formula & space group & functional & remark & excess enthalpy over a mechanical mixture of Fm3̄m AgSbF₆ and Fm3̄m AgSbH₆ [meV/atom] \\
\hline
AgSbHF₅ & I4mm & DFT-PBEsol & doubtful: the cell and its end members may not have kept one structure & -31.89 \\